{"formula": "CuSnO3", "sg": "R-3, no. 148", "xc": "LDA+U", "N(E) within ~0.2 eV of E_F [states/eV per atom]": 0.536, "spin polarization P close to the Fermi level [%]": -100, "maximum local spin moment [μ_B]": 0.596}
{"formula": "AuCu4Ni2", "sg": "P-1, no. 2", "xc": "r²SCAN", "N(E) within ~0.2 eV of E_F [states/eV per atom]": 0.500}
{"formula": "CrV3P4", "sg": "Pm, no. 6", "case": "ε_biax = -2% in the (001) plane", "xc": "HSE06", "remark": "doubtful: the average over energy may be far from the value at the Fermi level itself, and can even change the other way", "N(E) within ~0.2 eV of E_F [states/eV per atom]": 0.349}
{"formula": "Y6CoBiSb", "sg": "P-6, no. 174", "xc": "r²SCAN", "remark": "doubtful: the average over energy may be far from the value at the Fermi level itself, and can even change the other way", "N(E) within ~0.2 eV of E_F [states/eV per atom]": 1.212}
{"formula": "Zr4PtCu", "sg": "I422, no. 97", "case": "ε_biax = +2% in the (100) plane", "xc": "LDA", "N(E) within ~0.2 eV of E_F [states/eV per atom]": 1.143}
{"formula": "ZrCo7", "sg": "P-6m2, no. 187", "xc": "MS-PBEl", "N(E) within ~0.2 eV of E_F [states/eV per atom]": 0.903, "spin polarization P close to the Fermi level [%]": -62.90, "maximum local spin moment [μ_B]": 1.776}
{"formula": "WCu4", "sg": "I4/m", "case": "on the lattice of WNi4", "xc": "GGA-PBEsol", "N(E) within ~0.2 eV of E_F [states/eV per atom]": 0.863, "elastic tensor component C11 [GPa]": 340.1, "elastic tensor component C12 [GPa]": 228.9, "elastic tensor component C13 [GPa]": 308.8, "elastic tensor component C33 [GPa]": 305.6, "elastic tensor component C44 [GPa]": 108.2}
{"formula": "Ti5In4Ge", "sg": "P4/mmm", "xc": "LDA", "N(E) within ~0.2 eV of E_F [states/eV per atom]": 0.813}
{"formula": "TaMoAsP", "sg": "Imm2", "case": "-0.75% uniaxial strain along [100]", "xc": "MS-B86bl", "N(E) within ~0.2 eV of E_F [states/eV per atom]": 0.377, "average Fermi velocity [10⁵ m/s]": 4.852}
{"formula": "AuInSn", "sg": "P4mm", "case": "at 4 GPa", "xc": "AM05", "remark": "doubtful: the k-mesh, or the interpolation on it, may be too coarse", "N(E) within ~0.2 eV of E_F [states/eV per atom]": 0.454}
{"formula": "Zr4Mo2C3", "sg": "P3m1, no. 156", "case": "at the lattice parameters of Ta4Mo2C3", "xc": "v2-sregTM", "N(E) within ~0.2 eV of E_F [states/eV per atom]": 0.940}
{"formula": "Cd2Hg3S2Te3", "sg": "Imm2, no. 44", "case": "under 6 GPa", "xc": "LDA", "N(E) within ~0.2 eV of E_F [states/eV per atom]": 0.346}